Simulation summary

When [Ce(C2H6O7P2)(OH)(H2O)5]⁺(aq) (dodecahedral, singlet, ligand bound by 2 phosphoryl O, protonated at alcohol O and phosphoryl O ×2; ligand, in any protonation state: 1-hydroxyethane-1,1-diphosphonate) is calculated with B3LYP-D4/C-PCM with 12 explicit outer waters, the dav(Ce–O_phosphoryl) is 2.360 Å, the average cerium–hydroxide bond distance is 2.077 Å, the mean Ce–O(H2O) bond length is 2.511 Å, the hydrogen-bond number NHB (donor: solute, acceptor: outer waters) is 11 and the number of hydrogen bonds accepted from outer-sphere water molecules is 6.